Simulation summary

formula  space group  system  method  remark  result
TaVCo<sub>6</sub>  Cmmm  -  PBEsol  -  bulk modulus K 238 GPa
B8 aluminium phosphide  -  -  r²SCAN  without LO-TO splitting  highest phonon wavenumber at q = 0 (without LO–TO splitting) 458 cm-1
B2 YAl  -  -  HSE06  -  volume per atom 23.3 Å³/atom
Ge<sub>3</sub>SeTe<sub>2</sub>  P3m1  -1.2% biaxial strain parallel to (0001)  r²SCAN  -  strain-induced change in total energy 2.224 meV/atom; mean in-plane stress σ<sub>∥</sub> (positive = tensile) -1.117 GPa
Sc2GaP  Cmcm  +1% biaxial strain in the (001) plane, other dimensions held  HSE06  -  density of states within about 0.2 eV of the Fermi energy 0.373 states/eV per atom; strain-induced change in total energy 2.584 meV/atom; mean in-plane stress σ<sub>∥</sub> (positive = tensile) 2.079 GPa
Fe<sub>5</sub>Al<sub>4</sub>Si  P4/mmm  -3% biaxial strain parallel to (110)  PBEsol  -  frequency of the lowest Γ-point optical mode (negative values denote imaginary frequencies) 109.0 cm-1
Cs<sub>4</sub>Sn<sub>3</sub>PbSb<sub>4</sub>  P3m1  -  r²SCAN  -  conduction-band effective mass 1.06 m0
hcp aluminum  -  -  HSE06  -  density of states within about 0.2 eV of the Fermi energy 0.361 states/eV per atom; Fermi velocity averaged over the Fermi surface 16.51 10⁵ m/s
HfZr<sub>2</sub>  I4/mmm  -  r²SCAN  -  cell parameter a 3.191 Å; c 13.56 Å; ρ 8.683 g/cm^3; mean nearest-neighbour distance 3.170 Å
Rh<sub>3</sub>CoGa<sub>2</sub>  P-3m1  -  PBEsol  without LO-TO splitting  highest phonon wavenumber at q = 0 (without LO–TO splitting) 229 cm-1
Ge<sub>4</sub>SSe<sub>3</sub>  Pmmm  -  SevenNet-0 (machine-learned potential)  -  frequency of the lowest Γ-point optical mode (negative values denote imaginary frequencies) -175.2 cm-1
Ni<sub>10</sub>SnGe  C2/m  -  SevenNet-0 (machine-learned potential)  -  aggregate shear-wave velocity V<sub>S</sub> 2.311 km s⁻¹; Debye temperature Θ<sub>D</sub> from the average sound velocity 342.3 K
Ti<sub>3</sub>Ir<sub>2</sub>ZnGaAl<sub>2</sub>  Amm2  -  HSE06  -  computed energy band gap 0.00 eV
MgBi<sub>4</sub>O<sub>8</sub>  P-1  -  PBEsol+D3(BJ)  doubtful: it includes the strain energy of another functional's geometry  formation energy from the elements -1.44 eV atom⁻¹
NiAuIn  Imma  +1% [010] uniaxial strain  HSE06  -  density of states within about 0.2 eV of the Fermi energy 0.327 states/eV per atom; strain-induced change in total energy 0.399 meV/atom; uniaxial tensile stress (negative in compression) 0.735 GPa
CsMgAgTe<sub>2</sub>  Cmme  -  r2SCAN+D3(BJ)  -  conduction-band effective mass 0.35 m0